First-principles data

TM run on (10-11) Zn3Ni2Pd2 surface (R-3m), 7.0 Å film finished: work function = 4.31 eV
DFT (PBEsol) run on CuAgW, slab cut parallel to the (100) plane, about 11 Å thick finished: lattice constant a = 2.720 Å, lattice constant b = 11.73 Å, mean distance to the nearest neighbour = 2.573 Å, height between the outermost atoms = 9.594 Å